Within DD-RSH-CAM with spin-orbit coupling, RbSH in P4/nmm is found to have a calculated band gap of 5.65 eV. Within HSE06, Li2CuAlSb2 in P-4m2 is found to have a calculated band gap of 0.82 eV. Ba₂ZnO₂Br₂ in C2/m was studied in r2SCAN+rVV10, where its calculated band gap equals 4.35 eV. Within HSE06, CuAu-ordered GaAlAs2 in P-4m2 is found to have a calculated band gap of 1.79 eV. Within HSE06, LuHSe in P6₃/mmc is found to have a calculated band gap of 2.76 eV. Cs₂LiSbS₄ in I4̄2m was studied in r2SCAN+rVV10, where its calculated band gap equals 2.70 eV. Cs₂MgCl₄ in Pnma was studied in r2SCAN+rVV10, where its calculated band gap equals 5.78 eV. Within HSE06, Li4MgN2 in I41/amd is found to have a calculated band gap of 2.39 eV.